First-principles data

crystal & system & theory & summed spin population Σρ(B) [electrons] & summed spin population Σρ(Mg) [electrons] & summed spin population Σρ(N) [electrons] \\
\hline
c-BN & boron-site magnesium next to a missing nitrogen atom (Mg_B–v_N), defect charge +1, electron spin 1/2, point symmetry close to C_3v & HSE & 0.59 & 0.17 & 0.24 \\